Ag2ZnSiTe4 (I-4) / r2SCAN and r2SCAN+rVV10 / low-frequency dielectric constant 11.1
Sr3Mn2O6 (R-3c), at 600 K / r2SCAN+U / wavenumber below which modes carry 50% of the heat in a polycrystal with 100 nm grains 83 cm⁻¹ / wavenumber below which modes carry 90% of the heat in a polycrystal with 100 nm grains 249 cm⁻¹
ordered W₀.₅Mo₀.₅Se₂ (P6̄m2, No. 187), positive charge carriers (holes) / r2SCAN+SOC (remark: The undoped crystal's own electrons and holes change the coefficient by 10 μV/K or more up to 10¹⁸ per cm³ at 900 K, and the second set's often at heavier doping and lower temperature too. Those values hang on the gap, and on giving electrons and holes the same relaxation time. r2SCAN usually makes a gap too narrow. HSE06 gives these bands a gap of 1.30 eV) / (S²σ/τ)_max at room temperature 7.1 ×10¹⁰ W/(m K² s) / (S²σ/τ)_max at T = 600 K 16 ×10¹⁰ W/(m K² s) / (S²σ/τ)_max at T = 900 K 26 ×10¹⁰ W/(m K² s)
Ag2CdSiTe2Se2 (Fmm2) / r2SCAN+rVV10 and r2SCAN / average electronic dielectric constant 8.33
silver tetrafluoroaurate (I4/mcm, No. 140) / DFT (r2SCAN) (remark: without LO-TO splitting) / highest phonon wavenumber at q = 0 (without LO–TO splitting) 553 cm⁻¹
AgGeSiP₃ (Cm, No. 8), at 300 K / DFT (r2SCAN) / lattice thermal conductivity along the a axis within a single 100 nm grain 2.7 W m⁻¹ K⁻¹ / phonon thermal conductivity in the b direction inside one 100 nm grain 8.1 W m⁻¹ K⁻¹ / lattice thermal conductivity along the c axis within a single 100 nm grain 2.7 W m⁻¹ K⁻¹
ZrPN3 (C2/c) / DFT (r2SCAN) / u_rms(Zr) along a at 298 K 0.073 Å / b-axis RMS displacement of Zr at 298 K 0.059 Å / square root of the c-axis mean-square displacement (MSD) of Zr at 298 K 0.058 Å / u_rms(P) along a at 298 K 0.050 Å / b-axis RMS displacement of P at 298 K 0.056 Å / square root of the c-axis mean-square displacement (MSD) of P at 298 K 0.052 Å
disodium cyanamide (C2/m, No. 12) / DFT (r2SCAN) / pressure coefficient dω/dp of the highest optical phonon 7.7 cm-1/GPa / Grüneisen parameter of the highest-frequency mode 0.17 / lowest mode gamma of vibrations at 50 cm-1 or higher 0.01 / elastic bulk modulus 45 GPa
Ca₄MgTe₅ (R3̄m, No. 166) / r2SCAN+rVV10 / max. phonon frequency 246 cm⁻¹ / highest LO phonon frequency at Γ 246 cm⁻¹ / phonon band center 127 cm⁻¹ / Debye temp. (from avg. phonon frequency) 244 K / widest phononic band gap 10 cm⁻¹ / vibrational energy at 0 K 23.7 meV/atom
CaSc2TiO6 (R3) / DFT (r2SCAN) / optical permittivity ε_opt 4.49 / ionic dielectric constant ε_ion 16.5 / refraction index 2.12 / refractive index anisotropy (Δn) 0.075 / normal-incidence reflectance below the band gap 0.129 / electronic polarizability αe 15.2 Å³ per formula unit
tellurium tetrafluoride (P2₁2₁2₁, No. 19) / r2SCAN+rVV10 and r2SCAN / largest longitudinal piezoelectric stress constant 0.19 C/m² / largest longitudinal piezoelectric charge coefficient 8.0 pC/N / maximum shear piezoelectric charge constant 33.2 pC/N / magnitude of the piezoelectric charge constant under hydrostatic pressure 0.0 pC/N / effective g33 along the optimum direction 91.5 mV m/N / (k_t²)_max 0.9 %
CoSb2O6 (P42/mnm) / r2SCAN+U / average self-force constant of Co 200 N/m / average self-force constant of Sb 555 N/m / average self-force constant of O 247 N/m
CsSnSe₃ (P1̄, No. 2), conduction electrons / HSE06+SOC / thermopower at 900 K for a doping level of 1e+18 cm⁻³ -629 uV/K / thermopower at 900 K for a doping level of 1e+19 cm⁻³ -431 uV/K / thermopower at 900 K for a doping level of 1e+20 cm⁻³ -243 uV/K / thermopower at 900 K for a doping level of 1e+21 cm⁻³ -95 uV/K
YRh3Si2 (Imma) / DFT (r2SCAN) / λ 0.16 / relative contribution of the three lowest phonon branches to λ 32 % / superconducting critical temperature Tc 0.00 K / anisotropic Tc 0.00 K / phonon-enhanced Sommerfeld coefficient 2.5 mJ/(K² mol of formula units) / total density of states at EF (spin up + spin down) 0.15 per eV per atom
AgAuO₂ (P2₁/c, No. 14) / HSE06+SOC / thermopower of the undoped material at 900 K assuming DOS-proportional scattering -628 uV/K
Sr3CaSe4 (Cmmm), electrons / HSE06+SOC / (S²σ/τ)_max at room temperature 10 ×10¹⁰ W/(m K² s) / (S²σ/τ)_max at T = 600 K 28 ×10¹⁰ W/(m K² s) / (S²σ/τ)_max at T = 900 K 51 ×10¹⁰ W/(m K² s)